Computed values

We ran r2SCAN+rVV10 on stannite Cu2ZnSiTe4 (I-42m) and found that its min ω_opt(Γ) is 55 cm-1, its maximum phonon frequency ω_max at Γ (with NAC) is 358 cm-1 and its 1/ε∞ − 1/ε_0 is 0.0110.

When schafarzikite-type NiSb2O4 is calculated with r2SCAN+U with independent particles and r2SCAN+U's gap, at 589 nm, the birefringence at 589 nm (if below the direct band gap) is 0.071 and the n at 589 nm (for ħω < direct Eg) is 2.36.